Calculated properties

| formula | case | theory | remark | frequency below which phonons contribute 50% of κ$_{L}$ [THz] | MFP at the 50% point of the phonon thermal conductivity accumulation function [nm] |
|---|---|---|---|---|---|
| sapphire (Al$_{2}$O$_{3}$) | Cl$_{\mathrm{O}}$ defect, defect charge +1, conc. 1E20 cm-3, temp. 300 K, relaxation-time approx., w/o free-carrier scattering | HSE06 (partly with r2SCAN force constants) + T-matrix and Boltzmann transport | the same calculation in r2SCAN missed its lab check on dopants that give free carriers; the defect's scattering is probably a little low | 4.4 | 61 |